Computed values

We ran HSE06 on molybdenum at an interstitial site in wurtzite GaN (charge +2, spin 1, about Cs symmetry, nucleus: Ga with 4 N at 1.83 to 2.06 Å and 1 Mo at 2.43 Å, 2.43 Å from the atom with the most spin, mean of 2 alike) and found that its ⁶⁹Ga nuclear quadrupole coupling eQV_zz/h is -60.1 MHz, its quadrupole asymmetry parameter is 0.18, its N↑ − N↓ in the atom's Voronoi cell is 0.024 electrons, its spin-up minus spin-down s occupation in the atom's PAW sphere is -0.003 electrons, its Np↑ − Np↓ in the atom's PAW sphere is 0.001 electrons and its d-projected spin magnetization within the atom's PAW sphere is 0.015 electrons.
When a gold atom occupying a gallium lattice site in monoclinic Ga2O3 (charge +1, spin 1/2, on the Ga site with 6 O at a mean 2.00 Å, about C1 symmetry, nucleus: Ga with 6 O at 1.91 to 2.19 Å, 3.17 Å from the atom with the most spin) is calculated with DD-PBE0 on HSE06 geometries, the ⁶⁹Ga nuclear quadrupole coupling eQV_zz/h is 17.0 MHz and the N↑ − N↓ in the atom's Voronoi cell is -0.002 electrons.